DFT results

With OFR2, we obtain for GaAl3N4 (C2/m) (-2% biaxial strain in the (001) plane) an energy relative to the unstrained cell of 12.88 meV/atom and a mean in-plane stress, positive in tension of -12.27 GPa.